Calculated properties

Task: estimate the PBEsol result for Ba₂Sr₂Se₃Te (I4/mmm) (at p = 8 GPa).
Answer: average volume per atom 29.9 Å³ per atom